Simulation summary

At the RPBE level, Ag in fcc Cu (at the Σ7 (321)[-111] STGB) (with 1.05 solute atoms per square nanometre) (remark: the same calculation in r2SCAN missed its lab check) shows a segregation energy from its most stable site in bulk Cu (negative if bound) (most stable site) of -0.47 eV.